{"formula": "Ba2Pb4TiO8", "sg": "I4/mmm", "xc": "hybrid DFT (HSE06)", "computed energy gap [eV]": 1.33}
{"formula": "Pd6NiBi", "sg": "P4/mmm", "case": "ε_[001] = +1%, uniaxial", "xc": "DFT (r2SCAN)", "remark": "doubtful", "volume per atom [Å³ per atom]": 15.7}